First-principles data

Task: estimate the r2SCAN meta-GGA result for O6Sr2TiZr [P4/mmm] (SL with (m, n) = (2, 2)) (remark: doubtful).
Answer: orientationally averaged effective hole mass (harmonic average) 1.415 m0

Task: estimate the r2SCAN meta-GGA result for BrClN2Th2 [P21/m] (SL with (m, n) = (2, 2)) (remark: doubtful).
Answer: orientationally averaged effective hole mass (harmonic average) 1.153 m0

Q: What does DFT (PBE) give for Cu2InGaO4 [P-6m2] (2 + 2 superlattice) (remark: doubtful)?
A: The orientationally averaged effective hole mass (harmonic average) is 3.073 m0.

Task: estimate the GLLB-SC result for BaO6PbTi2 [Pmc21] (SL with (m, n) = (2, 2)).
Answer: orientationally averaged effective hole mass (harmonic average) 1.087 m0

Q: What does DFT (PBE) give for tetragonal PbTiO3 [P4mm]?
A: The orientationally averaged effective hole mass (harmonic average) is 0.604 m0.

Q: What does optB86b-vdW give for AlInO3 [Cm] (remark: doubtful)?
A: The orientationally averaged effective hole mass (harmonic average) is 3.382 m0.

Task: estimate the r2SCAN meta-GGA result for Al3PSb2 [Imm2] (remark: doubtful).
Answer: orientationally averaged effective hole mass (harmonic average) 0.241 m0

Q: What does r2SCAN meta-GGA give for GeHf2O8Si [Cmmm]?
A: The orientationally averaged effective hole mass (harmonic average) is 1.688 m0.

Q: What does r²SCAN+rVV10 give for Mo2SSe3 [P3m1]?
A: The orientationally averaged effective hole mass (harmonic average) is 0.832 m0.

Q: What does rSCAN give for C2K2Pt [P-3m1] (remark: doubtful)?
A: The orientationally averaged effective hole mass (harmonic average) is 0.467 m0.

Task: estimate the DFT-LDA result for MoSe2Te2W [P-6m2] (SL with (m, n) = (1, 1)).
Answer: orientationally averaged effective hole mass (harmonic average) 0.589 m0

Q: What does DFT-LDA give for Pb3CdSe4 [C2/m]?
A: The orientationally averaged effective hole mass (harmonic average) is 0.153 m0.